Calculations on Ta6CN2 (P312) with SevenNet-0 (machine-learned potential) yield a volume per atom of 13.7 Å³ per atom.
Calculations on bcc caesium (-2.4% [001] uniaxial strain, lateral dimensions fixed) with vdW-DF2 yield a DOS within ~0.2 eV of E_F of 0.982 states/eV per atom and an avg. Fermi velocity v_F of 6.326 10⁵ m/s.
With MS2, we obtain for Tl2Na2PBr (P4mm) (remark: doubtful: it includes the strain energy of another functional's geometry) a heat of formation of -0.40 eV atom⁻¹.
Calculations on LuFeAl2O6 (R32) with PBE (remark: not the ground state) yield a volumetric mass density of 6.454 g/cm^3, a ⟨d_NN⟩ of 1.928 angstrom, a unit-cell edge length a of 5.160 angstrom, a length of lattice vector c of 12.75 angstrom and an average Fe-site bond length (3 nearest neighbors) of 1.970 angstrom.
With PBEsol, we obtain for Sn3N4 (I-43d) a volumetric mass density of 6.688 g/cm^3, a ⟨d_NN⟩ of 2.059 angstrom, a unit-cell edge length a of 7.425 angstrom and an average Sn-site bond length (4 nearest neighbors) of 2.059 angstrom. As measured, Sn3N4 (γ, spinel, Fd-3m) has a density of 7.42 g/cm³.
With PBE0, we obtain for inverse Heusler Mn2CoAl (F-43m) (+1.6% biaxial strain in the (001) plane) (remark: doubtful) a magnetization M of 0.50 μB per atom. In the lab, unstrained Mn2CoAl (inverse Heusler, F-43m) shows a saturation moment per atom of 0.5 μB.
With r²SCAN, we obtain for Si2CGe (P3m1) (-1.2% uniaxial strain along [0001]) a unit-cell edge length a of 3.459 angstrom, a length of lattice vector c of 5.826 angstrom, a volumetric mass density of 3.873 g/cm^3, a ⟨d_NN⟩ of 2.032 angstrom, a minimum first-shell coordination distance d_min of C of 1.903 angstrom and a distance from carbon to the furthest atom in its first coordination sphere of 2.066 angstrom.
With PBE, we obtain for TiPtCuAl3 (Amm2) (at 6 GPa) a calculated band gap E_g of 0.00 eV.
With PBE, we obtain for ZrSi2CGe2 (Cm) (remark: doubtful) a DOS within ~0.2 eV of E_F of 0.324 states/eV per atom.
With GFN1-xTB (tight binding), we obtain for HfTi3O8 (Immm) (+0.75% uniaxial strain along [010]) a hole effective mass m_h* harmonically averaged over directions of 0.803 mₑ, a total energy per atom referenced to zero strain of 0.415 meV/atom and a uniaxial tensile stress (negative in compression) of 1.835 GPa.
With PBEsol, we obtain for Ga2AlN3 (Immm) (-3% uniaxial strain along [100]) a lowest q = 0 optical phonon frequency ν_opt (minus sign if imaginary) of 178.1 cm-1 and an ε_∞ (isotropic average) of 6.807.
Calculations on 2H-copper scandium oxide with r²SCAN yield a stiffness matrix element C33 of 394.3 GPa, a stiffness matrix element C44 of 20.77 GPa, a Poisson's ratio ν_H in the Hill approximation of 0.352, a polycrystalline longitudinal elastic wave velocity v_l of 6.854 km/s, a polycrystalline shear wave velocity of 3.275 km/s and a Debye temperature from elastic constants of 469.9 K.